Simulation summary

silicon-I, Ge_Si-Cᵢ pair, net spin 1 μB at charge +1 and 0 μB at charge 0; HISS (remark: such values missed their lab check); relaxation energy (charge +1, from the geometry of charge 0) 0.13 eV; Huang Rhys factor (charge +1, from the geometry of charge 0) 3.8; effective phonon energy (charge +1, along the +1/0 configuration coordinate) 35 meV; relaxation energy (charge 0, from the geometry of charge +1) 0.14 eV; Huang Rhys factor (charge 0, from the geometry of charge +1) 3.8; effective phonon energy (charge 0, along the +1/0 configuration coordinate) 38 meV
SiO₂ on strained Si₀.₇₅Ge₀.₂₅(110), lattice-matched in-plane to Si, Si dangling bond (backed by three Si, a centre of the Pb family) with added Cl near the interface, 0.8 Å into the Si0.75Ge0.25 from interface 2; r²SCAN (remark: one site in one model; the site was built around H, so may be tight; a lower structure may be missing; not checked against measurements); binding energy (positive if bound) relative to a free Cl atom (charge 0 before and after) 3.05 eV; binding energy (positive if bound) relative to a free Cl atom (Fermi level at the VBM of Si0.75Ge0.25) 3.05 eV; binding energy (positive if bound) relative to a free Cl atom (Fermi level at mid-gap of Si0.75Ge0.25) 3.05 eV; binding energy (positive if bound) relative to a free Cl atom (Fermi level at the CBM of Si0.75Ge0.25) 3.05 eV
a-InGaZnO (In:Ga:Zn = 2:1:1), Ga atom (bonded to 4 O at 1.85 to 1.92 Å), defect-free, quenched sample 8; LAK on r2SCAN geometries (remark: such values missed their lab check; a learned potential made the glass); quadrupole coupling C_Q of ⁷¹Ga -16.4 MHz
the transition state of the gas-phase ligand exchange Ru(EtCp)(dmpd) + AlCl3 → Ru(dmpd)Cl + Al(EtCp)Cl2, singlet path, step 1 of 2; dmpd: 2,4-dimethylpentadienyl; ωB97X-D3(BJ); Al-C distance (bond that the reaction forms) 2.02 Å; Al-C Mayer bond order (bond that the reaction forms) 0.78
α-quartz SiO₂(0001), initially bare and closed by siloxane bridges, with 3.5 HCl per nm² added, recoil ejection of H from the surface, kick along the outward normal to the H atom, which has 1 H-O bond to the surface and is outermost, 1.44 nm² cell at 0 K; PBEsol on r2SCAN geometries (remark: not checked against measurements); frozen-atom removal energy (to take neutral H far away with every atom frozen) 5.72 eV
GeSe in non-crystalline form, reaction Ge-Se + CH3OH → Ge-OCH3 + H-Se of one molecule with one Ge-Se bond, at one 2.58 Å bond picked as typical, with the attacked Ge bonded to 2 Se and 1 Ge, and the leaving Se to 3 Ge at angles of 92° and 93° to the bond; r2SCAN on r2SCAN+rVV10 geometries (remark: the same calculation in r2SCAN+rVV10 missed its lab check on reaction energies; a learned potential made the glass; other bonds change too; includes a lasting rearrangement of the glass); reaction energy (from the free gas and the empty glass, negative if favourable) 2.27 eV
a-InGaZnO (In:Ga:Zn = 3:2:1), In atom (with a share of the trapped electrons; neighbours O at 2.18, 2.18, 2.18 and 2.31 Å; nearest metal In at 2.84 Å; 3.67 Å from the defect) at an O vacancy holding one H (charge -1; as H on metal; the missing O was bonded to 1 In, 1 Ga and 1 Zn; nearest metals Zn at 1.9 Å, Ga at 1.9 Å, In at 2.2 Å, Ga at 3.2 Å and In at 3.7 Å); r²SCAN (remark: a learned potential made the glass; metals trap two of the electrons, and in HSE06 such forms are almost never as stable as charge +1); gain of s electrons in the atom's sphere (relative to the same atom without the defect) 0.13
Nb diffusion in bulk hcp Ru; r²SCAN (remark: this method missed its lab check); activation energy including any defect formation 5.06 eV
monoclinic HfO₂(1̄11) hydroxylated to 2.3 bridged and 2.3 terminal OH groups/nm², C atom (in a molecule with no bond to the surface; bonded to 3 H and C; one of 2 alike) of intact adsorbed Ru(EtCp)2, coverage 0.76 per nm²; HSE06 ΔSCF on r2SCAN+rVV10 geometries (remark: not checked against measurements); core-level C 1s binding-energy shift (relative to C bonded to 3 H and C in gaseous Ru(EtCp)2) -0.44 eV
reaction Ni(iPr-amd)2* → Ni(CH3CH(CH3)NC(CH2)NCH(CH3)CH3)(iPr-amd)* + H* on Ni/Si-terminated NiSi(111) precovered with 3.9 CH3 per nm², 1.54 nm² cell, iPr-amd: N,N'-diisopropylacetamidinate; r2SCAN+rVV10//rev-vdW-DF2 (remark: the same calculation in rev-vdW-DF2 missed its lab check on clean surfaces' barriers; the surface itself rearranges; the layer rearranges into a higher form than its reference, and a lower one may exist); energy of the transition state relative to the gas-phase reactant 0.10 eV
free-standing GeO₂(001) thin film (rutile, P42/mnm, 10 cation layers), 2×2 cell, with 8 H2O taken up on each face per 78 Å² cell; r2SCAN+rVV10 (remark: not checked against measurements; sensitive to the arrangement of H); magnitude of the difference between its faces' vacuum levels 0.00 eV; change in ionisation energy from the bare film (from the bulk band edge, mean of both faces) -0.85 eV
the reaction CH3OH* → CH2OH* + H* on Mo(110) precovered with 12.5 CO per nm², 1.12 nm² cell; harmonic transition-state theory on RPBE//rev-vdW-DF2; log10 of the backward rate constant in s⁻¹ (300 °C, per site at unit coverages) 8.0; log10 of the reaction probability per collision from the gas (300 °C, if the layer doesn't block it) -26.9
bare Pt(111), reaction MoOCl4 → MoOCl3* + Cl* (dissociative adsorption), 1.07 nm² cell; RPBE//r2SCAN+rVV10 (remark: not checked against measurements; its electronic state is in doubt; the path was followed in a higher electronic state); reaction energy (from the separated reactants to the product) -0.34 eV
gaseous HfCl3(hmds), name: (bis(trimethylsilyl)amido)trichlorohafnium; ωB97M-V//ωB97X-D3(BJ); N 2p share of the orbital emptied by vertical ionization 54 %; C 2p share of the orbital emptied by vertical ionization 26 %; Cl 3p share of the orbital emptied by vertical ionization 5 %; Hf 5d share of the orbital emptied by vertical ionization 5 %; root-mean-square radius of the orbital emptied by vertical ionization 2.2 Å
amorphous Si₂N₂O slab with 1.7 NH₂/nm², 3.4 OH/nm² and 3.4 NH/nm² on its surface, C atom (in C2HF3O2; bonded to 3 F and C) of reacted CF3COOH (inserted into a surface Si-N bond), coverage 0.85 per nm²; PBEsol ΔSCF on r2SCAN+rVV10 geometries (remark: its lab check passed, but had no case like this; one small patch, and a learned potential made the glass; the surface is metastable, as it has a lower form; other products may be lower); core-level C 1s binding energy (from the vacuum level of the adsorbate-free surface, calibrated to one measured line) 297.05 eV
orthorhombic titanium monosilicide [No. 62], potassium diffusion via vacancies, on Si's site, paired with a vacancy of Si, axes b < c < a, rich limits set by the pure elements or spontaneous vacancies, ignoring other compounds; RPBE on r2SCAN geometries (remark: the same calculation in r2SCAN missed its lab check; an upper bound; diffusion in real samples may be far faster); activation energy of diffusion with equilibrium vacancies (Ti-rich) 1.71 eV; activation energy of diffusion with equilibrium vacancies (Si-rich) 3.19 eV
reaction Zr(N(CH3)2)4* + H* → Zr(N(CH3)2)3* + HN(CH3)2* on Al-terminated D023-ZrAl3(110); rev-vdW-DF2 (remark: this method puts whole depositions too far uphill); reaction energy (each species adsorbed separately) -0.47 eV
reaction SiBr* + H* → HBr* + Si* on Si-terminated ZrSi2(021) (axes c < a < b); harmonic transition-state theory on rev-vdW-DF2 (remark: this method missed its lab check on barriers; only an estimate, as no saddle converged); log10 of the forward rate constant in s⁻¹ (200 °C, per site at unit coverages) -4.9; log10 of the forward rate constant in s⁻¹ (300 °C, per site at unit coverages) -1.8; log10 of the forward rate constant in s⁻¹ (400 °C, per site at unit coverages) 0.4; log10 of the backward rate constant in s⁻¹ (300 °C, per site at unit coverages) 11.2
dissociation of adsorbed AlH(CH₃)₂ into Al(CH₃)₂* and H* on Al-terminated Al₃Ta(110) bearing 8.6 CH₃O per nm², 1.4 nm² cell; rev-vdW-DF2 (remark: the layer has a lower arrangement that the search missed; the surface itself rearranges; the layer rearranges into a higher form than its reference, and a lower one may exist; the barrier may be too low, as DFT didn't follow the whole path); Al-H distance in the transition state (breaking bond) 2.14 Å; magnitude of the transition state's imaginary frequency (rigid slab) 88 cm-1; net Bader charge on the adsorbate in the transition state -0.47 e; zero-point correction to the forward barrier -0.03 eV
CoSi₂ film grown by thermal ALD from sequential Co(CH₂CHCH₂)(CO)₃ and Si₂H₆ exposures, in that order, on Co/Si-terminated CoSi₂(110), doses: 10 Pa for 2 s then 100 Pa for 10 s, with 5 s purges; a mean-field microkinetic model on optB88-vdW//rev-vdW-DF2 (worse than guessing on published processes) (remark: this model missed its lab check; the model has no sink for the precursor's carbon, so any that stays limits growth; no growth of CoSi2, with solid C favoured; that may be false, as this functional puts deposition too far uphill; not yet steady); net Co growth per cycle (100 °C) 0.00 atoms/nm²; net Si growth per cycle (100 °C) 0.00 atoms/nm²; net Co growth per cycle (400 °C) 0.027 atoms/nm²; net Si growth per cycle (400 °C) 0.054 atoms/nm²
dissociation of adsorbed SiHCl₃ into SiCl₃* and H* on Si-terminated NbSi₂(101̄2) bearing 7.8 CH₃ per nm², 1.53 nm² cell; harmonic transition-state theory on optB88-vdW//rev-vdW-DF2 (remark: the same calculation in rev-vdW-DF2 missed its lab check on clean surfaces' barriers; the surface itself rearranges; the layer rearranges into a higher form than its reference, and a lower one may exist; may include a further rebuilding of the surface; the saddle is mainly another motion than the bond's breaking; may be too fast, as any rise to the separated fragments isn't counted); log10 of the forward rate constant in s⁻¹ (200 °C) -1.1; log10 of the forward rate constant in s⁻¹ (300 °C) 1.2; log10 of the forward rate constant in s⁻¹ (400 °C) 2.8; log10 of the reaction probability per collision from the gas (300 °C, if the layer doesn't block it) -10.7
MoO₃(010) (α phase, bare surface), ligand transfer O* + CH3COCl → O-CO(CH3)* + Cl*, which hands Cl to a top Mo atom (originally bonded to 6 O), 1.29 nm² cell; r2SCAN+rVV10 (remark: not checked against measurements; the slab may be too thin); activation barrier (from the adsorbed state) 1.29 eV; transition-state energy (relative to the separated reactants) 0.88 eV; reverse barrier 0.66 eV; overall barrier (largest rise from any state to a later one) 1.29 eV
elementary step CN* → C* + N* on Ti₅Si₃(0001) (Si/Ti-terminated); rev-vdW-DF2 (remark: not checked against measurements; the program warned about an electronic state; an adsorbed atom has sunk below the surface); reaction energy (each species adsorbed separately) -5.17 eV
bare (110) surface of rutile SnO₂, reaction Sn* + 2 Zn(CH3)2(g) → [2 Zn in Sn's place]* + Sn(CH3)4(g) at a top Sn atom (originally bonded to 5 O), 1.29 nm² cell; RPBE//r2SCAN+rVV10 (remark: not checked against measurements; sensitive to the slab's thickness); reaction energy of the conversion -0.43 eV